Computed values

dissociation of adsorbed N$_{2}$H$_{4}$ into 2 adsorbed NH$_{2}$ on Ru(0001) at an O precoverage of 11.8 nm⁻² (cell cross-section 1.02 nm^2) was studied in RPBE//rev-vdW-DF2 (remark: not checked against measurements), where its energy change of the surface reaction, each species adsorbed on its own equals -0.52 eV.